1. O interstitial near where Al2O3 meets the (0001) face of GaN, 3.8 Å into a-Al2O3, interface 1 = Ga-face (0001) GaN in contact with Al2O3, 2 Al + 1 O bonding in the 0 charge state, 3 Al bonding in the -2 charge state: HSE06 (remark: one site in one model; this method missed its lab check) Hubbard U of the defect level, U_eff, with q = -1 as the middle charge state -0.47 eV
2. an O vacancy near the interface of amorphous Al2O3 on β-Ga2O3(-201), 3.1 Å into the amorphous Al2O3 from interface 1, at a site bonded to 3 Al: r²SCAN (remark: one site in one model; a lower structure may be missing; the same calculation in HSE06 missed its lab check) Hubbard U of the defect level, U_eff, with q = +1 as the middle charge state -0.74 eV
3. Al vacancy near the interface of SiO2 on the polar faces of Al0.25Ga0.75N, depth 3.1 Å into Al0.25Ga0.75N from interface 1 (metal-face Al0.25Ga0.75N(0001)/SiO2 interface), bonded to 4 N: TASK (remark: one site in one model; the defect moves or rebonds away from this site; a broken-symmetry spin state; the same calculation in HSE06 missed its lab check) Hubbard U of the defect level, U_eff, with q = +1 as the middle charge state 0.09 eV
4. interstitial H near the interface of amorphous SiO2 on β-Ga2O3(-201), 1.5 Å into the amorphous SiO2 from interface 2, bonded to 1 O at charge +1, bonded to 1 Ga at charge -1: HISS (remark: one site in one model; the H stays a proton, with its electrons on the stack's own atoms; the same calculation in HSE06 missed its lab check) Hubbard U of the defect level, U_eff, with q = 0 as the middle charge state -1.75 eV
5. an O vacancy near the interface of orthorhombic HfO2(100) on amorphous Al2O3, 2.8 Å into the orthorhombic HfO2 from interface 2, at a site bonded to 4 Hf: HSE06 (remark: one site in one model; a nearby site is lower; a lower state of another sort isn't counted; this method missed its lab check) Hubbard U of the defect level, U_eff, with q = +1 as the middle charge state -0.08 eV
6. an O vacancy near the interface of amorphous La2O3 on amorphous SiO2, 3.1 Å into the amorphous La2O3 from interface 1, at a site bonded to 4 La: TASK (remark: one site in one model; not converged with the cell's size; a charge may be bound only by the small cell; the same calculation in HSE06 missed its lab check) Hubbard U of the defect level, U_eff, with q = -1 as the middle charge state 0.69 eV
7. O vacancy near the interface of HfO2/SiO2 on Si(001) (model 2), second SiO2/HfO2 interface (3), 1.0 Å into the amorphous SiO2, at a site bonded to 2 Si: r²SCAN (remark: one site in one model; not converged with the cell's size; the same calculation in HSE06 missed its lab check) Hubbard U of the defect level, U_eff, with q = +1 as the middle charge state -0.82 eV
8. interstitial O near the interface of orthorhombic Hf0.5Zr0.5O2(100) on amorphous SiO2, 0.5 Å into the amorphous SiO2 from interface 2, bonded to 1 O + 1 Zr at charge 0, bonded to 1 Hf + 1 Si + 1 Zr at charge -2: HSE06 (remark: one site in one model; the defect moves or rebonds away from this site; this method missed its lab check) Hubbard U of the defect level, U_eff, with q = -1 as the middle charge state -0.10 eV